We ran r2SCAN on an ordered alloy with C substituting for 1 of 8 N atoms in aluminum nitride (P6₃mc) (wurtzite structure, neutral Al8N7C cell of symmetry Cm, in tension along [0001], other stresses relaxed) (remark: the cell distorts with no load, and only one orientation of that was followed) and found that its magnetic moment per 16-atom cell at 0% tensile strain is 1 Bohr magnetons, its magnetic moment per 16-atom cell at 1% tensile strain is 1 Bohr magnetons, its magnetic moment per 16-atom cell at 2.5% tensile strain is 1 Bohr magnetons and its magnetic moment per 16-atom cell at 3.1% tensile strain is 1 Bohr magnetons.